First-principles data

Compound; Space group; Case; measured; Functional; Remark; Result
tetragonal LaLuAl₂O₆; I-42m; -; -; r2SCAN; -; hole mass (harmonic mean over directions) 1.037 m_e
CsPbI3; I4/mcm; +3.6% uniaxial strain along [100], other dimensions held; -; PBE+D3; -; hole mass (harmonic mean over directions) 0.202 m_e
trigonal GeSi₅; P3m1; -; -; GFN1-xTB (tight binding); -; hole mass (harmonic mean over directions) 0.281 m_e
monoclinic HfZrTi₂O₈; Pm; -; -; PBE; -; hole mass (harmonic mean over directions) 4.180 m_e
orthorhombic zinc germanium dinitride; Pna2₁; under biaxial strain of +2.4% in the (010) plane, other dimensions fixed; -; PBE; -; "hole mass (harmonic mean over directions) 0.408 m_e; energy relative to the unstrained cell 15.45 meV/atom; mean in-plane stress, positive in tension 8.541 GPa"
ZnIn2S4; Aem2; -; -; PBEsol; doubtful; hole mass (harmonic mean over directions) 0.397 m_e
27R-carborundum; -; -; SiC (alpha, wurtzite, P63mc): hole mass = 1 m_e (300 K); LAK; -; hole mass (harmonic mean over directions) 0.599 m_e
Mg4PdO6; R-3c; -; -; r2SCAN; -; hole mass (harmonic mean over directions) 3.058 m_e